VSi2, (0001) film, about 10 Å thick, with Mo for the outermost V
functional: LDA
remark: doubtful
density of states within about 0.2 eV of the Fermi energy: 0.592 states/eV per atom

W2Mo3, (100) film, about 13 Å thick ({211} on the underlying cubic axes), with Nb for the outermost Mo
functional: PBEsol
density of states within about 0.2 eV of the Fermi energy: 0.719 states/eV per atom

L21 MnRh$_{2}$Sn
functional: LDA
density of states within about 0.2 eV of the Fermi energy: 0.582 states/eV per atom
mean magnitude of the group velocity on the Fermi surface: 3.754 10⁵ m/s
spin polarization near the Fermi level: -9.89 %
maximum spin magnetic moment on a single atom: 3.621 Bohr magnetons

NiSi2 (Fm-3m), (111) surface, 15.7 Å film
functional: PBE
density of states within about 0.2 eV of the Fermi energy: 0.334 states/eV per atom

Zr2CO (R-3m), (10-10) surface, 3.8 Å film
functional: LDA
density of states within about 0.2 eV of the Fermi energy: 0.600 states/eV per atom

(0001) Mo$_{2}$Nb$_{2}$W surface (R$\bar{3}$m), 9.2 Å film
functional: PBEsol
density of states within about 0.2 eV of the Fermi energy: 0.894 states/eV per atom

GaAl (C2/m), (100) surface, 18.9 Å film
functional: LDA
remark: doubtful: the k-mesh, or the interpolation on it, may be too coarse
density of states within about 0.2 eV of the Fermi energy: 0.374 states/eV per atom

(1 0 0) C11b AlCr$_{2}$ surface, 8.9 Å film
functional: PBE
remark: doubtful
density of states within about 0.2 eV of the Fermi energy: 0.972 states/eV per atom

(1 0 0) Ge$_{3}$IrLa surface (I4mm), 4.5 Å film
functional: PBE
density of states within about 0.2 eV of the Fermi energy: 0.686 states/eV per atom

Ta2Nb2C3 (R3m), (11-20) surface, 7.8 Å film
functional: r2SCAN
density of states within about 0.2 eV of the Fermi energy: 0.567 states/eV per atom

tungsten phosphide (WP), (100)-oriented film, about 11 Å thick
functional: PBE
density of states within about 0.2 eV of the Fermi energy: 0.465 states/eV per atom

(1 1 1) Cu$_{3}$Pt surface (Pm$\bar{3}$m), 10.6 Å film
functional: PBE
density of states within about 0.2 eV of the Fermi energy: 0.374 states/eV per atom